DFT results

| Crystal | System | Theory | Remark | Reaction energy ΔE for host + Mo(s) → Mo-substituted host + Si(s) [eV] | E_segr from a like site at 4.6 Å depth to this site (negative if exothermic) [eV] |
|---|---|---|---|---|---|
| Si/Ti-terminated C54-TiSi₂(131) with one Si atom 2.8 Å below the surface replaced by Mo | cell edges a₀ < b₀ < c₀ | BEEF-vdW on rescaled rev-vdW-DF2 geometries | the same calculation in rev-vdW-DF2 missed its lab check on pure metals | 1.24 | -0.45 |